{"formula": "Ag2Se2O7", "sg": "No. 2", "xc": "r2SCAN meta-GGA", "calculated change in the smallest direct energy gap per unit volumetric strain [eV]": 0.75, "bulk modulus (K) [GPa]": 32.0}
{"formula": "GaCr(BO3)2", "sg": "No. 148", "xc": "r2SCAN+U", "calculated change in the smallest direct energy gap per unit volumetric strain [eV]": -4.45, "d(log moment)/d(log volume)": 0.14, "bulk modulus (K) [GPa]": 208}